[r2SCAN] Cs2HfCl6 (Fm-3m) (remark: doubtful): hole effective mass mh* harmonically averaged over directions = 2.075 m_e
[optB86b-vdW] Ag2AlAsCo2 (P3m1, no. 156), +3% uniaxial deformation along [0001]: density of states within about 0.2 eV of the Fermi energy = 0.691 states/eV per atom, strain energy per atom = 2.394 meV per atom, σ (uniaxial, tension positive) = 1.716 GPa
[PBEsol] O6PbSrTiZr (Pmm2, no. 25): mean atomic volume = 13.3 Å³ per atom
[PBE] GaInO6Zn3 (R3m, no. 160), +1.5% uniaxial deformation along [0001]: hole effective mass mh* harmonically averaged over directions = 0.895 m_e, strain energy per atom = 1.363 meV per atom, σ (uniaxial, tension positive) = 2.575 GPa
[rev-vdW-DF2] GeSn3O4 (Cm): calculated minimum direct energy gap = 1.846 eV
[MACE-MPA-0 (machine-learned potential)] Sc2YAlO6 (P-6m2) (remark: without LO-TO splitting): ω_max(Γ) = 787 cm⁻¹
[PET-OMat-S (machine-learned potential)] Al3As5Ga3Sb (P3m1, no. 156): mean atomic volume = 24.7 Å³ per atom
[PBE+U] Cu4Gd2Ge3Si (P4mm, no. 99): magnetic moment = 0.00 μB per atom
[GFN1-xTB (tight binding)] GeN8Si5 (I-4, no. 82), +3% biaxial strain parallel to (001): calculated minimum direct energy gap = 3.506 eV
[PBEsol] HfO8Si2Zr (I-4m2, no. 119) (remark: doubtful: it includes the strain energy of another functional's geometry): heat of formation = -3.28 eV atom⁻¹
[PBEsol] HfNbO8Zr2 (P-4m2, no. 115), -3% biaxial strain parallel to (110): mean atomic volume = 10.3 Å³ per atom
[PBE+D3(BJ)] Br3I3Ru2 (Amm2, no. 38): longest Ru–neighbour distance in the first coordination sphere = 2.997 Å
[r2SCAN] NaCaNbBiO6 (F-43m): density of states within about 0.2 eV of the Fermi energy = 0.164 states/eV per atom
[r2SCAN] CrF5In (Cmcm, no. 63): magnetic moment = 0.00 μB per atom
[PBEsol] HgO6OsSr2 (Fm-3m, no. 225): density of states within about 0.2 eV of the Fermi energy = 0.440 states/eV per atom, DOS spin polarization near EF = 97.85 %, highest spin magnetic moment among all atomic sites = 1.288 μB
[PBE] AsInNi6 (P4/mmm, no. 123), -1% biaxial strain parallel to (001): mean atomic volume = 12.2 Å³ per atom